When an O atom (bonded to 1 In and 2 Ga; 3.91 Å from the defect) at an O vacancy holding one H (charge +1; as H on metal; the missing O was bonded to 2 In and 1 Ga; nearest metals Ga at 1.7 Å, In at 2.1 Å, Zn at 3.3 Å, In at 3.4 Å and In at 3.6 Å) in amorphous InGaZnO$_{4}$ with a low mass density of 4.75 g cm⁻³ is calculated with HSE06 on r2SCAN geometries (remark: such values missed their lab check; a learned potential made the glass; includes a lasting rearrangement of the glass), the C_Q (e²qQ/h) of ¹⁷O is 3.94 MHz.